{"formula": "InAl3As4", "sg": "P-43m", "case": "Pt on Al's site, an ordered alloy", "xc": "r2SCAN meta-GGA", "remark": "this charge state isn't settled", "Bader charge of the Pt atom (defect charge -1) [e]": -0.38}
{"formula": "cubic aluminum antimonide", "case": "platinum interstitial defect (Ptᵢ)", "xc": "r2SCAN+rVV10", "Bader charge of the Pt atom (defect charge 0) [e]": -1.51, "Bader charge of the Pt atom (defect charge -2) [e]": -2.27}